m-HfO₂, cobalt at an interstitial site (Coᵢ), spin-polarized, total moment 2 μB at charge state +3 and 1 μB at charge state +2 | HISS (remark: such values missed their lab check) | relaxation energy in charge state +3, from the equilibrium geometry of charge state +2: 0.94 eV | Huang-Rhys parameter for charge state +3, from the relaxed geometry of charge state +2: 20 | ħω_eff, charge state q = +3, along the +3/+2 configuration coordinate: 40 meV | relaxation energy in charge state +2, from the equilibrium geometry of charge state +3: 0.96 eV | Huang-Rhys parameter for charge state +2, from the relaxed geometry of charge state +3: 20 | ħω_eff, charge state q = +2, along the +3/+2 configuration coordinate: 40 meV
beta-Si₃N₄ (space group P6₃/m, hexagonal), iridium at an interstitial site (Irᵢ), spin-polarized, total moment 1 μB at charge state 0 and 0 μB at charge state -1 | HSE (remark: such values missed their lab check) | relaxation energy in charge state 0, from the equilibrium geometry of charge state -1: 1.52 eV | Huang-Rhys parameter for charge state 0, from the relaxed geometry of charge state -1: 71 | ħω_eff, charge state q = 0, along the 0/-1 configuration coordinate: 19 meV | relaxation energy in charge state -1, from the equilibrium geometry of charge state 0: 1.40 eV | Huang-Rhys parameter for charge state -1, from the relaxed geometry of charge state 0: 57 | ħω_eff, charge state q = -1, along the 0/-1 configuration coordinate: 21 meV